Computed values

- Fm-3m CdF2(110) on P-4m2 Ga2AsP(001) [zincblende (100)], fit 4: r²SCAN+rVV10 with HSE06 band edges hole barrier from CdF$_{2}$ into Ga$_{2}$AsP -4.64 eV, electron barrier from Ga$_{2}$AsP into CdF$_{2}$ -1.17 eV
- film of trigonal germanium dioxide (10$\bar{1}$1) on trigonal silica(10$\bar{1}$1), coincidence cell 2: r²SCAN+rVV10 with HSE06 band edges hole barrier from GeO$_{2}$ into SiO$_{2}$ -0.188 eV, electron barrier from SiO$_{2}$ into GeO$_{2}$ -2.62 eV
- film of orthorhombic barium magnesium fluoride (010) on tetragonal copper indium diselenide (110): r²SCAN+rVV10 with HSE06 band edges hole barrier from BaMgF$_{4}$ into CuInSe$_{2}$ -5.43 eV, electron barrier from CuInSe$_{2}$ into BaMgF$_{4}$ 3.29 eV
- film of cubic barium fluoride (111) on rhombohedral yttrium oxyfluoride (0001): r²SCAN+rVV10 with HSE06 band edges hole barrier from BaF$_{2}$ into YOF -2.08 eV, electron barrier from YOF into BaF$_{2}$ 0.0977 eV
- Fm-3m Na2S(111) on P-3m1 CaI2(0001): r²SCAN+rVV10 with HSE06 band edges hole barrier from Na$_{2}$S into CaI$_{2}$ 2.29 eV, electron barrier from CaI$_{2}$ into Na$_{2}$S 1.59 eV
- film of cubic magnesium sulfide (100) on cubic gallium phosphide (110): r²SCAN+rVV10 with HSE06 band edges hole barrier from MgS into GaP -1.45 eV, electron barrier from GaP into MgS 0.175 eV
- film of cubic sodium bromide (100) on cubic lanthanum phosphide (100), coincidence cell 2: r²SCAN+rVV10 with HSE06 band edges hole barrier from NaBr into LaP -3.16 eV, electron barrier from LaP into NaBr 2.11 eV
- film of rhombohedral aluminum fluoride (0001) on rhombohedral sodium bismuthate (0001): r²SCAN+rVV10 with HSE06 band edges hole barrier from AlF$_{3}$ into NaBiO$_{3}$ -7.63 eV, electron barrier from NaBiO$_{3}$ into AlF$_{3}$ 0.485 eV